## Zn4S3O in Cm, #8
PBEsol+D3 results
hole mass (harmonic mean over directions): 0.398 m_e

## PbSnHf2O6 in P4/mmm, #123
optB88-vdW results
remark: doubtful
hole mass (harmonic mean over directions): 0.451 m_e

## In2GaAl4P7 in Imm2, #44, -0.5% biaxial strain in the (001) plane
PBE results
hole mass (harmonic mean over directions): 0.366 m_e
energy relative to the unstrained cell: 0.421 meV/atom
mean in-plane stress, positive in tension: -0.581 GPa

## ordered Ba0.5Sr0.5TiO3 in Fm-3m, #225, -1.5% uniaxial strain along [111]
PBEsol results
hole mass (harmonic mean over directions): 1.130 m_e
energy relative to the unstrained cell: 2.736 meV/atom
uniaxial stress, positive in tension: -4.558 GPa

## Sc2Ge2S5 in P-3m1, #164
GLLB-SC results
hole mass (harmonic mean over directions): 0.473 m_e

## Mg3CdZn2Te6 in P3m1
revPBE results
hole mass (harmonic mean over directions): 0.363 m_e

## Sn2BiTaO6 in Amm2, #38
LDA results
remark: doubtful
hole mass (harmonic mean over directions): 0.747 m_e

## Ta2NbVO10 in Pm, -0.8% biaxial strain in the (001) plane
r2SCAN results
hole mass (harmonic mean over directions): 2.582 m_e
energy relative to the unstrained cell: 1.608 meV/atom
mean in-plane stress, positive in tension: -2.229 GPa

## YNbO4 in P21/c
PBEsol results
hole mass (harmonic mean over directions): 4.243 m_e

## ordered Mo0.25W0.75S2, two-dimensional structure
LAK results
hole mass (harmonic mean over directions): 2.279 m_e

## Ba2MgBr6 in P-3m1, #164
GLLB-SC results
hole mass (harmonic mean over directions): 3.684 m_e

## tetragonal perovskite lead titanium oxide
revTPSS results
hole mass (harmonic mean over directions): 0.463 m_e